Simulation summary

DD-PBE0 on HSE06 geometries predicts that a Be substitutional on C in 4H-SiC (P6_3mc) (4H polytype, charge +3, spin 1/2, on the quasi-cubic site of C, about C1 symmetry, nucleus: Be with 3 C at 1.83 to 1.84 Å and 6 Si at 2.24 to 2.37 Å, part of the defect, 3.9 Å from the atom with the most spin) has a ⁹Be isotropic hyperfine interaction constant a of -12.0 MHz, an axial component b of the beryllium-9 hyperfine tensor (A∥ = A_iso + 2b) of -1.67 MHz, a quadrupole interaction constant eQV_zz/h for ⁹Be of -0.25 MHz and a Voronoi atomic spin population ρ of 0.099 electrons.